Computed values

| crystal | symmetry | case | theory | remark | net spin within the atom's Voronoi cell [electrons] |
|---|---|---|---|---|---|
| o-HfO₂ | Pca2₁, no. 29 | Ti_Hf–Hᵢ, charge -2, spin 1/2, about C1 symmetry, nucleus: Ti with 7 O at 2.08 to 2.47 Å, part of the defect and with the most spin | r2SCAN on HSE06 geometries | the electron may be partly the host's own | 0.909 |
| 4H-SiC | - | vanadium dopant on a Si site neighboring interstitial C, 4H polytype, charge +2, spin 1/2, on the quasi-cubic site of Si, about Cs symmetry, nucleus: C with 2 C at 1.44 to 1.46 Å and 1 V at 1.78 Å, part of the defect, 1.78 Å from the atom with the most spin | r2SCAN on HSE06 geometries | - | 0.243 |